Simulation summary

Ca1 I1 N1 Zn1 (R3m) by r2SCAN => formation energy per atom -0.73 eV per atom
Cd1 Li2 Si1 Te4 (I-4) by r2SCAN => formation energy per atom -0.64 eV per atom
LaCaAlTiO6 (F-43m) by PBE => formation energy per atom -3.16 eV per atom
In2TeSe (P3m1) by rev-vdW-DF2 => formation energy per atom -0.37 eV per atom